Calculated properties

crystal & space group & case & method & result \\
\hline
cubic NZr & - & (001) in-plane biaxial strain of -0.75% & PET-MAD-S 1.6 (machine-learned potential) & energy relative to the unstrained cell 2.245 meV/atom; mean in-plane stress, positive in tension -4.075 GPa \\
S$_2$W & - & two-dimensional crystal, uniaxially strained in-plane by +2%, normal to a shortest lattice vector & PW91 & energy relative to the unstrained cell 4.580 meV/atom; uniaxial stress, positive in tension 2.588 N/m \\
ordered W$_{0.5}$Mo$_{0.5}$Se$_2$ & P-6m2 & sheared by +2.4% between the [1-100] and [11-20] axes & SevenNet-l3i5+D3(BJ) (machine-learned potential) & energy relative to the unstrained cell 1.409 meV/atom; shear stress 0.940 GPa \\
In4PAs3 & Pmm2 & -2.4% biaxial strain in the (001) plane & DFT (PBEsol) & energy relative to the unstrained cell 8.037 meV/atom; mean in-plane stress, positive in tension -1.994 GPa \\